Simulation summary

When N2O adsorbed on the fluorinated m-HfO2(-111) surface with a surface F density of 18.3 nm⁻² (undissociated, 0.76 molecules/nm²) is calculated with r²SCAN+rVV10 (remark: the surface is metastable, as it has a lower form), the shortest bond from adsorbate O to surface Hf is 2.70 Å, the largest N-O bond length change upon adsorption is 0.012 Å and the largest-magnitude change in N-N bond length on adsorption (signed) is -0.007 Å.